Q: What does r2SCAN give for a Zn atom (bonded to 4 O; to 5 O without the defect; 3.63 Å from the defect) at an O vacancy holding one H (charge +1; as H on metal; the missing O was bonded to 2 In and 1 Ga; nearest metals In at 2.0 Å, In at 2.2 Å, Ga at 2.9 Å, Ga at 3.1 Å and Zn at 3.2 Å) in amorphous InGaZnO4 of low density (5.53 g/cm³) (remark: such values missed their lab check; a learned potential made the glass)?
A: The quadrupole coupling C_Q of ⁶⁷Zn is -20.7 MHz and the field-gradient asymmetry η is 0.58.

Task: estimate the harmonic transition-state theory on optB88-vdW//rev-vdW-DF2 result for the reaction SiHI2* → SiI2* + H* on Co/Si-terminated CoSi2(110) (remark: the same calculation in rev-vdW-DF2 missed its lab check on barriers).
Answer: log10 of the forward rate constant in s⁻¹ (200 °C) 10.7, log10 of the forward rate constant in s⁻¹ (300 °C) 11.1 and log10 of the forward rate constant in s⁻¹ (400 °C) 11.4